Simulation summary

FeInGe2O7 (space group C2) | r2SCAN+U | theoretical least direct gap: 3.08 eV